DFT results

According to r2SCAN+rVV10, restructured low-cristobalite SiO2(101) carrying NH2, after exchanging 0.6 NH2 nm⁻² for F (1.63 nm² cell) (remark: the surface is metastable, as it has a lower form) has a modification-induced vacuum level shift, measured against the potential deep inside the slab of 0.26 eV.
According to optB88-vdW//rev-vdW-DF2, the elementary step Ta(HI)NI3(ad) → TaNI3(ad) + HI(ad) on ε-TaN(10-11) terminated by N atoms (remark: this method puts whole depositions too far uphill) has a reaction energy relative to isolated adsorbed species, without coadsorbate interactions of -1.04 eV.
At the HSE06 on r2SCAN geometries level, an O atom (bonded to 3 In and 1 Zn; 3.69 Å from the defect) at interstitial H (charge -1; as H on metal; nearest metals In at 1.8 Å, In at 2.1 Å, In at 2.4 Å, Zn at 3.0 Å and Zn at 3.1 Å) in amorphous oxide of In and Zn in the atomic ratio 2:1 (remark: such values missed their lab check; a learned potential made the glass; usually not the lowest form at this charge) shows a ¹⁷O QCC (C_Q) of 4.30 MHz.
According to HSE06 ΔSCF on r2SCAN+rVV10 geometries, a surface Al atom (bonded to 3 O, and to O of the adsorbate; 0.2 Å below the adsorbate-free surface's top heavy atom) beside intact adsorbed EtOH on bare non-crystalline Al2O3 (coverage 0.90 per nm²) (remark: one small patch, and a learned potential made the glass; at best metastable, as a reacted form is lower) has a XPS chemical shift of Al 2p3/2 from the substrate component of -0.49 eV.
According to PBEsol on HSE06 geometries, selenium substituting for oxygen (SeO) in m-hafnium oxide (charge +1, spin 1/2, on the O site with 3 Hf at a mean 2.08 Å, about C1 symmetry, nucleus: Se with 2 O at 2.44 to 2.55 Å and 4 Hf at 2.49 to 2.91 Å, part of the defect and with the most spin) (remark: this charge is never the stable one; the isotropic part lacks core polarization; in a test radical the isotropic part was over 25% off the all-electron value) has a selenium-77 isotropic hfcc of 16.0 MHz and an anisotropic ⁷⁷Se hyperfine coupling constant b (A∥ = a + 2b) of 285 MHz.
According to HSE06 on r2SCAN geometries, an O atom (bonded to 4 Zn; 3.97 Å from the defect) at an O vacancy with one H 3.6 Å away (charge -1; as H on metal; the missing O was bonded to 2 In and 2 Zn; the metals nearest to the vacant site are In at 1.8 Å, In at 2.1 Å, Zn at 2.3 Å, Zn at 2.4 Å and In at 3.5 Å) in amorphous 1:1:4 indium-gallium-zinc oxide (remark: such values missed their lab check; a learned potential made the glass; it may ionize in a larger cell; metals trap two of the electrons, and in HSE06 such forms are almost never as stable as charge +1) has a ¹⁷O QCC (C_Q) of 2.17 MHz.
According to r²SCAN, the sodium–hydrogen complex (Na_Cd–H_i) in zinc-blende cadmium telluride in F-43m (charge 0, C3v symmetry, local vibrational mode: the 3rd highest of 4, 2-fold degenerate) has a mode frequency (harmonic) of 194 1/cm and a harmonic vibrational frequency (64-site supercell, single k-point) of 195 1/cm.
At the RPBE//rev-vdW-DF2 level, Hf(NH2)Br3(a) → Hf(NH2)Br2(a) + Br(a) on HfN(100)-Hf/N shows a forward activation barrier from the adsorbed reactant of 0.86 eV.
At the B3LYP-D4/C-PCM level, the transition state in the aqueous cleavage of the Ge-H bond of GeH2(SiH3)-H (a cluster model of SiGe) by HF with H3O⁺ (3 further explicit waters, etchant at 1 mol/L, its parts already together, direct path with no adduct; at this point: Ge-F forms, Ge-H breaks and 3 H transfers) shows an interatomic distance r(Ge-H) for the bond to the departing group of 1.776 Å, an abs(ν_imag) of 783 1/cm, a length of the forming Ge–F bond of 2.167 Å and a forming bond–leaving group bond angle of 177 °.
According to GGA-PBEsol, boron at the coincidence-lattice interface between Ir(111) and the N-terminated (000-1) face of wurtzite-structure AlN (one solute atom per 0.77 nm², matched at 4:3 surface cells, rotated by 30°, AlN strained by 1% and 1%) (remark: the same calculation in r2SCAN missed its lab check; an idealized interface, with no sites tried inside the AlN; the fracture surfaces are metastable; includes a transfer of charge that parted faces wouldn't have) has a Rice-Wang change in work of separation per solute atom, solute on the AlN fracture surface (negative if embrittling) of -3.51 eV.
According to RPBE ΔSCF on r2SCAN+rVV10 geometries, a surface Pd atom (bonded to 9 Pd, and to C and Al of the adsorbate; 0.2 Å above the adsorbate-free surface's top heavy atom) beside the adsorbed product of the step AlMe3 → AlMe2* + Me* on uncovered (111) face of palladium (coverage 0.95 per nm²) (remark: its lab check passed, but had no case like this; the product may have lower forms) has a Pd 3d5/2 binding energy (referenced to the Fermi level, calibrated to one measured line) of 335.91 eV and a XPS chemical shift of Pd 3d5/2 from the substrate component of 0.82 eV.
According to r2SCAN+rVV10, the band of the bend of SiH bonded to three Si (4 modes per cell) beside the reacting site before the step Ge2H6(g) → GeH3* + GeH3* (at two bonded surface atoms (bare Ge and bare Ge)) on H/Si(110) (H-capped everywhere but the reacting site) (1.3 nm² cell) (remark: not checked against measurements) has an absolute IR intensity A per cell (E-field perpendicular to the surface) of 2.3 km/mol.
At the LAK with a full core hole on r2SCAN geometries level, an O atom (neighbours Zn at 1.98 Å (which has 4 O), In at 2.05 Å (6 O), In at 2.13 Å (5 O)) in amorphous 4:1:1 indium-gallium-zinc oxide (defect-free, quenched sample 5, 1 eV broadening, energy scale calibrated to ZnO's measured peak) (remark: not checked against measurements; a learned potential made the glass) shows an O K-edge absorption cross section at the 1st of 3 peaks of 0.85 Mb, an O K-edge XANES peak height (absolute cross section, 2nd of 3 peaks) of 0.77 Mb and a σ_abs at the 3rd of 3 O K-edge peaks of 0.44 Mb.
At the PBEsol on r2SCAN geometries level, solute Ni atoms in hexagonal molybdenum phosphide (MoP) in P-6m2 (rich limits set by the pure elements or spontaneous vacancies, ignoring other compounds) (remark: the same calculation in r2SCAN missed its lab check; this route is in doubt) shows an equilibrium activation energy for diffusion by the P vacancy mechanism, relative to its most stable site (Mo-rich limit) of 3.54 eV and an activation energy for P-vacancy-mediated diffusion at equilibrium under P-rich conditions, referenced to the most stable site of 7.62 eV.
At the rev-vdW-DF2 level, a single MoSe2 sheet placed on a single polar sheet of CuBiP2Se6 (2×2 on 1×1 cells, the polar layer strained to fit, the polar layer's dipole towards MoSe2, which lies on its side with the Cu) (remark: not checked against measurements; sensitive to the choice of valence shells) shows a binding energy between the layers of 18.56 meV/Å^2 and a vertical distance between the nearest atomic planes of adjacent layers of 3.290 Å.
According to RPBE, O diffusion in bulk bcc W (remark: the same calculation in r2SCAN missed its lab check) has a relative stability of substitutional O (energy above the lowest-energy O state there) of 0.18 eV and an energy of O in the interstitial position above its ground-state configuration there of 0.00 eV.
At the r²SCAN level, interfacial Ge in the Cu(111)/Ti-TiN(111) coincidence interface (Ti-terminated TiN) (one solute atom per 0.66 nm², matched at 4:3 surface cells, rotated by 30°, TiN strained by -2.4% and -2.4%) (remark: not checked against measurements; an idealized interface, with no sites tried inside the TiN; the conductor would break within itself first) shows a free-surface segregation energy, solute on the TiN fracture surface, referenced to a substitutional site in bulk copper (negative if bound) of -0.84 eV.
At the DD-PBE0 on HSE06 geometries level, molybdenum substituting for titanium (MoTi) in antiferrodistortive strontium titanate (charge -1, spin 3/2, about C4h symmetry, nucleus: Mo with 6 O at 2.02 Å, part of the defect and with the most spin) (remark: some of the distortion may be the host's own) shows an integrated spin magnetization in the atom's Voronoi volume of 1.761 electrons.
At the rev-vdW-DF2 level, an ordered monolayer of the alcohol C18H38O (R-OH → RO* + ½ H2, R = octadecyl) on clean Pt(111) single-crystal surface (4.28 molecules per nm², 2 per cell) (remark: not checked against measurements) shows a reaction energy per molecule relative to the uncoated surface and gas-phase molecules (negative = favorable) of -1.06 eV, a ΔE_rxn per unit area (vs uncoated surface + gas, negative if exothermic) of -4.5 eV/nm² and a bare-surface work function Φ0 of 5.99 eV.
According to r²SCAN, a freestanding 3.05-nm-thick (112)-oriented thin film of tetragonal Al3Hf intermetallic in I4/mmm (D022 structure, 13 atomic layers, 300 K, current along [11-1]) (remark: not checked against measurements) has a width-normalized ballistic conductance of 13.0 G₀/nm, a conductance per unit cross-section in the ballistic limit of 0.331 ×10¹⁵ S/m², a specific ballistic conductance (G/A) divided by its bulk value of 0.682 and a relative conductivity σ/σ_bulk (constant-τ approximation, same τ for both) of 0.463.
According to LAK ΔSCF on r2SCAN geometries, an In atom (neighbours O at 2.05, 2.09, 2.13, 2.15 and 2.15 Å; nearest metal Ga at 2.92 Å) in amorphous 1:3:2 indium-gallium-zinc oxide (defect-free, quenched sample 8) (remark: not checked against measurements; a learned potential made the glass) has an In 3d BE shift vs. mean In BE of the defect-free film of 0.14 eV.
At the HSE level, Y on Al's site next to interstitial H in wurtzite AlN in P63mc (charge 0, spin 1/2, about Cs symmetry, nucleus: Al with 4 N at 1.88 to 1.89 Å, 3.9 Å from the atom with the most spin, mean of 2 alike) (remark: this charge is never the stable one; the isotropic part lacks core polarization) shows a ²⁷Al principal hyperfine constant Aii (smallest in magnitude) of 25.8 MHz, an aluminum-27 A-tensor principal value ranked second by magnitude of 25.9 MHz and a ²⁷Al principal hyperfine constant Aii (largest in magnitude) of 36.0 MHz.
According to harmonic transition-state theory on r2SCAN+rVV10//rev-vdW-DF2, the formation of IrF5* and F* from IrF6* on the Al/Ir-terminated IrAl(110) slab at an initial coverage of 15.6 Ir* per nm² (1.02 nm² cell) (remark: the same calculation in rev-vdW-DF2 missed its lab check on clean surfaces' barriers; DFT didn't follow the whole path; may be too fast, as any rise to the separated fragments isn't counted) has a log10 of the forward rate coefficient in s⁻¹ at 200 °C of 8.3, a log10 of the forward rate coefficient in s⁻¹ at 300 °C of 9.0, a log10 of the forward rate coefficient in s⁻¹ at 400 °C of 9.5 and a log10 of the reactive sticking probability at 300 °C of 0.0.
According to transition-state theory on RPBE with r2SCAN+rVV10's prefactor, a single W adatom on the Cu(100) surface alloy with 25 at.% Mg in the outermost layer (remark: not checked against measurements; the adatom is metastable, as it's lower once it enters or rearranges the surface; functionals disagree on its spin; the added element's arrangement is assumed; the prefactor is assumed, and may be tenfold off) has a single-path rate of place exchange between adatom and surface atom at 25 °C of 480000 s⁻¹, a single-path rate of place exchange between adatom and surface atom at 100 °C of 1.1e+07 s⁻¹, a single-path rate of place exchange between adatom and surface atom at 250 °C of 4e+08 s⁻¹ and a single-path rate of place exchange between adatom and surface atom at 400 °C of 2.9e+09 s⁻¹.